formula  symmetry  functional  volume [Å3/atom]
LaCu2SnN  Cmcm  DFT-r2SCAN  17.6
tetragonal NbRh5Zn4  #123  DFT-r2SCAN  13.9
triclinic C14H14Cl2FeN3O3  #2  r2SCAN+rVV10  10.2
orthorhombic Sc2Ni8P  #38  DFT-r2SCAN  12.7
Ba4Sr3Ca4  C2/m  DFT-r2SCAN  53.6
monoclinic Cs3Ni2Cl8  #5  r2SCAN+U+rVV10  31.1
orthorhombic FeScO2Cl2  #25  r2SCAN+U+rVV10  17.4
K6H5Cl  C2/m  DFT-r2SCAN  24.5